First-principles data

Au₂In₂Sn (space group P3̄m1), (101̄1) face, 10.1 Å thick film by r²SCAN+SOC -> density of states within about 0.2 eV of the Fermi level 0.403 states/eV per atom
Ge₄La₂Ni₃Rh (space group C222), Bi substitutional on Ge (BiGe) (site 1 of 3), sublattice concentration 1/12 by HSEsol -> density of states within about 0.4 eV of the Fermi level 0.482 states/eV per atom
AlGa₃Sr₂ (space group P6̄m2) by LDA -> density of states within about 0.4 eV of the Fermi level 0.451 states/eV per atom
Al₂LaY (space group P4/mmm), (110) face, 5.2 Å thick film by r²SCAN+rVV10 -> density of states within about 0.2 eV of the Fermi level 0.722 states/eV per atom